transition-state theory with Eckart tunneling on ωB97M-V//ωB97X-D3(BJ) (ωB97X-V for some structures) gives the gas-phase abstraction pathway from W(CH₃)₆ + O to W(CH₂)(CH₃)₅ + OH (remark: not checked against measurements) a log10 of the per-collision reaction probability at 100 °C in the high-pressure limit of -2.8, a log10 of the per-collision reaction probability at 200 °C in the high-pressure limit of -2.8, a log10 of the per-collision reaction probability at 300 °C in the high-pressure limit of -2.8 and a log10 of the per-collision reaction probability at 400 °C in the high-pressure limit of -2.7.

transition-state theory with Eckart tunneling on ωB97M-V//ωB97X-D3(BJ) gives the gas-phase protolysis Ni(CH2CHCH2)Cp + HBr → NiCpBr + CH3CHCH2 (remark: this method missed its lab check on rates; needs a change of spin, so may be far slower; another path, which needs no crossing of spins, may set the rate) a triplet-channel log_10(reaction probability per collision) at 100 °C and p → ∞ of -11.4, a triplet-channel log_10(reaction probability per collision) at 200 °C and p → ∞ of -9.5, a triplet-channel log_10(reaction probability per collision) at 300 °C and p → ∞ of -8.2 and a triplet-channel log_10(reaction probability per collision) at 400 °C and p → ∞ of -7.3.

transition-state theory with Eckart tunneling on ωB97M-V//ωB97X-D3(BJ) gives the bimolecular gas-phase abstraction step CH₃ + Zn(C₂H₅)₂ → CH₄ + Zn(C₂H₄)(C₂H₅) a log10 of the per-collision reaction probability at 100 °C in the high-pressure limit of -8.9, a log10 of the per-collision reaction probability at 200 °C in the high-pressure limit of -7.9, a log10 of the per-collision reaction probability at 300 °C in the high-pressure limit of -7.3 and a log10 of the per-collision reaction probability at 400 °C in the high-pressure limit of -6.7.

transition-state theory with Eckart tunneling on ωB97M-V//ωB97X-D3(BJ) predicts that the gas-phase silylation WO2Cl2 + SiH2Cl2 → WO2(SiHCl2)Cl + HCl (remark: not checked against measurements) has a log10 of the per-collision reaction probability at 100 °C in the high-pressure limit of -30.1, a log10 of the per-collision reaction probability at 200 °C in the high-pressure limit of -24.9, a log10 of the per-collision reaction probability at 300 °C in the high-pressure limit of -21.5 and a log10 of the per-collision reaction probability at 400 °C in the high-pressure limit of -19.0.